Computed values

With hybrid DFT (HSE06), we obtain for Ba3Hf2ZrO9 in Cmmm, No. 65 a lattice constant a of 5.912 Å, a lattice constant b of 17.74 Å, a lattice constant c of 4.180 Å, a density of 7.607 g/cm³ and a mean distance to the nearest neighbour of 2.261 Å.
Calculations on CaInO6I in P312, No. 149 with B3LYP yield a bulk modulus of 91 GPa.
With hybrid DFT (HSE06), we obtain for BaPtIn5 in P4/mmm a formation energy of -0.47 eV per atom.
With SevenNet-l3i5+D3(BJ) (machine-learned potential), we obtain for BaSrCa2Ge2 in Pmn2_1, No. 31 (using the BaSrCa2Sn2 cell parameters) (remark: without LO-TO splitting) a highest zone-center phonon frequency of 157 cm⁻¹.
Calculations on K6Au2IBr3 in C2, No. 5 with HISS (remark: without LO-TO splitting) yield a highest zone-center phonon frequency of 134 cm⁻¹.
With rev-vdW-DF2, we obtain for MgPb3SnTe5 in R3m a computed smallest direct gap of 0.594 eV.
With DFT (PBEsol), we obtain for Ba3As2 in P-3m1, No. 164 a formation energy of -1.09 eV per atom.
With B3LYP, we obtain for KRbHgTe in F-43m, No. 216 a computed smallest direct gap of 2.800 eV and a median energy of the optical transitions of 4.022 eV.
With DFT (PBEsol), we obtain for Ti2NiAl3 in R-3m, No. 166 a lowest optical phonon at the zone centre (negative if imaginary) of 114.2 cm⁻¹.
Calculations on W3Mo in Ama2, No. 40 with DFT (r2SCAN) yield a resistivity at 300 K of 14.7 μΩ cm.
With DFT (PBEsol), we obtain for Hf2Nb3V3S12 in P1, No. 1 a mean electron effective mass of 0.66 electron masses.
With hybrid DFT (HSE06), we obtain for PbSi4C in Imm2, No. 44 (uniaxially strained by -2.4% along [010]) a lowest optical phonon at the zone centre (negative if imaginary) of 61.25 cm⁻¹.
Calculations on Hf3NbPd2 in P4mm, No. 99 with mBEEF yield a volume of 18.4 Å³ per atom.
With DFT (r2SCAN), we obtain for Ca2Au3Ga in Pmm2, No. 25 a lowest optical phonon at the zone centre (negative if imaginary) of 47.21 cm⁻¹.
With r2SCAN+rVV10, we obtain for Co2Ga2Ge in P-3m1 a volume of 13.2 Å³ per atom.
Calculations on Hg3SSe2 in C2/c, No. 15 with DFT (r2SCAN) yield a formation energy of -0.23 eV per atom.
With DFT (PBEsol), we obtain for Li2HfBr6 in R-3 a hole mass (harmonic mean over directions) of 1.081 m_e, a shear modulus (Hill average) of 5.90 GPa, a Young's modulus (Hill average) of 14.62 GPa, an elastic constant C11 of 38.08 GPa, an elastic constant C12 of 10.36 GPa and an elastic constant C13 of 1.61 GPa.
With SCAN, we obtain for Rb2Li2PbO4 in C2/m, No. 12 a computed band gap of 1.96 eV.
With PET-OMAD-S (machine-learned potential), we obtain for InAl2P3 in Imm2 (at 4 GPa) a mean lattice thermal conductivity at 300 K of 25.29 W/(m K) and a mean lattice thermal conductivity at 300 K with a single isotope of each element of 25.33 W/(m K).
Calculations on Cs2TeF4Cl2 in I4/mmm, No. 139 with DFT (PBEsol) yield a formation energy of -2.13 eV per atom.
Calculations on TiRhAl in P6_3/mmc, No. 194 with DFT (PBEsol) yield an elastic constant C33 of 288.5 GPa, an elastic constant C44 of 28.01 GPa, a Poisson's ratio (Hill average) of 0.358, a longitudinal speed of sound in a polycrystal of 6.000 km/s, a transverse speed of sound in a polycrystal of 2.823 km/s and an elastic Debye temperature of 388.7 K.
With DFT (r2SCAN), we obtain for CuAgCdGeS3Se in P1, No. 1 a hole mass (harmonic mean over directions) of 0.313 m_e, a highest zone-centre vibration of the computed cell of 361.1 cm⁻¹ and an energy of mixing from Ag2CdGeS3Se and Cu2CdGeS3Se in the Cm structure of 1.444 meV/atom.
Calculations on Hf2ZrIr6Pt3 in C2/m, No. 12 (under biaxial strain of +0.75% in the (001) plane) with HSEsol yield a volume of 15.3 Å³ per atom.
With rVV10, we obtain for ZrTiNbGa in Cmm2 a density of states within about 0.4 eV of the Fermi level of 1.097 states/eV per atom.
Calculations on L10 PtPd in P4/mmm with PET-MAD-S 1.6 (machine-learned potential) yield a volume of 15.1 Å³ per atom.
With DFT-LDA, we obtain for RbCO3 in R-3c, No. 167 (under biaxial strain of -3.6% in the (11-20) plane) (remark: doubtful: the result may have an error that comes from the set-up or the analysis; without LO-TO splitting) a highest zone-center phonon frequency of 1468 cm⁻¹.
With optB88-vdW, we obtain for Nb5Al3 in Cmmm, No. 65 (using the Nb5In3 cell parameters) a density of states within about 0.2 eV of the Fermi level of 0.736 states/eV per atom.
With HISS, we obtain for CuAu-type CuInS2 (under biaxial strain of -1% in the (001) plane) a computed smallest direct gap of 1.851 eV, an energy relative to the unstrained cell of 1.192 meV/atom and a mean in-plane stress, positive in tension of -0.904 GPa. Measurements on unstrained CuInS2 (I-42d) find a band gap of 1.53 eV (bulk).
With rev-vdW-DF2, we obtain for SiSSe in Cmmm, No. 65 a lattice constant b of 9.988 Å, a lattice constant c of 3.525 Å, a density of 3.143 g/cm³, a mean distance to the nearest neighbour of 2.203 Å, a shortest distance from Si to its first shell of neighbours of 2.149 Å and a longest distance from Si to its first shell of neighbours of 2.313 Å. In experiments on SiSSe (phase not stated), the density is 2.67 g/cm³ (orthorhombic, shock-synthesised, X-ray density).
With DFT (r2SCAN), we obtain for MgBePH in P3m1, No. 156 a lowest optical phonon at the zone centre (negative if imaginary) of 167.7 cm⁻¹.
With DD-RSH-CAM, we obtain for Zn2SSe in P-4m2, No. 115 (under biaxial strain of +2.4% in the (001) plane) a computed band gap of 3.32 eV.
Calculations on MnO in Cmc2_1, No. 36 (biaxially strained by -3% in the (001) plane, cell otherwise fixed) with LDA+U yield a largest spin moment on one atom of 4.407 μB, an energy relative to the unstrained cell of 20.59 meV/atom and a mean in-plane stress, positive in tension of -8.710 GPa. As measured, unstrained MnO (Fm-3m) has an ordered moment of 4.58 μB (for Mn).